Simulation summary

Q: What does SevenNet-0+D3(BJ) (machine-learned potential) give for SnZrPb₂O₆ (#8) (+1.2% biaxial strain in the (001) plane)?
A: The E_strained − E_unstrained is 2.858 meV atom⁻¹ and the average of the two in-plane principal stresses (tension taken as positive) is 2.631 GPa.

Task: estimate the PET-OMAD-S (machine-learned potential) result for Al₃As₂Sb (#8).
Answer: frequency of the lowest Γ-point optical mode (negative values denote imaginary frequencies) 47.28 cm^-1

In experiments on Si (Fd-3m), the shear modulus is 64 GPa (300 K), the Young's modulus is 170 GPa (single crystal, bulk value) and the longitudinal speed of sound is 9101 m/s, or 9.101 km/s. In experiments on Si (amorphous), the Poisson's ratio is 0.22 (298 K). In experiments on Si (cubic, Fd-3m), the Knoop hardness is 1150 kgf/mm² (298 K).
Task: estimate the PET-OMAD-S (machine-learned potential) result for lonsdaleite silicon.
Answer: isotropic shear modulus μ (Hill approximation) 49.81 GPa, Young's modulus (Voigt–Reuss–Hill average) 125.1 GPa, ΔE (vs. Cmcm phase) -88.33 meV atom⁻¹, polycrystalline Poisson's ratio ν (Hill average) 0.256, Vickers hardness HV from an empirical formula 7.521 GPa and polycrystalline longitudinal sound velocity 8.076 km s⁻¹

Q: What does GW (G₀W₀@PBE) give for LiBiO2 (P4mm)?
A: The calculated band gap is 2.16 eV.

Q: What does HSE06 give for a nanosheet of cobalt dichloride (+4% uniaxial strain along a shortest lattice vector)?
A: The largest single-site spin moment (m_max) is 2.647 Bohr magnetons.

Q: What does PBE give for Nb2CuCo (P4/mmm) (-3% uniaxial strain along [110], other dimensions held)?
A: The magnetization M is 0.00 μB per atom.

Q: What does HSE06 give for VY₂N₂O₂ (#187) (at 2.5 GPa)?
A: The largest single-site spin moment (m_max) is 1.138 Bohr magnetons.

Q: What does r²SCAN give for Sn₈AuNi (#21) (-1% biaxial strain in the (001) plane)?
A: The volume per atom is 23.7 Å^3/atom.

Q: What does LDA give for PtNi6CuAl8 (Pmmm)?
A: The formation enthalpy is -0.69 eV/atom.

Q: What does PET-OMat-S (machine-learned potential) give for ordered ZnS₀.₂Se₀.₈ (#160)?
A: The volume per atom is 22.9 Å^3/atom.

Task: estimate the PET-OMat-S (machine-learned potential) result for AlNi₂Ru (#225).
Answer: frequency of the lowest Γ-point optical mode (negative values denote imaginary frequencies) 136.0 cm^-1

Q: What does WC give for NiVSi (#216)?
A: The electronic DOS in a window of about ±0.2 eV centered on the Fermi energy is 1.332 states/eV per atom, the mean Fermi speed is 1.412 10⁵ m/s, the near-EF spin polarization is 78.66 % and the largest single-site spin moment (m_max) is 0.728 Bohr magnetons.